First-principles data

When WC-type ZrSe is calculated with PBEsol, the cell volume per atom is 19.4 A^3/atom.
We ran r²SCAN on ZnN₆ (zinc nitride) [C2, No. 5] and found that its cell volume per atom is 14.1 A^3/atom.
We ran rVV10 on InGaS₃ (indium gallium sulfide) [Cmc2₁, No. 36] (under biaxial strain of +1.5% in the (010) plane) and found that its cell volume per atom is 23.5 A^3/atom.
When intermetallic WPt [P4/nmm, No. 129] is calculated with MS-PBEl, the cell volume per atom is 15.3 A^3/atom.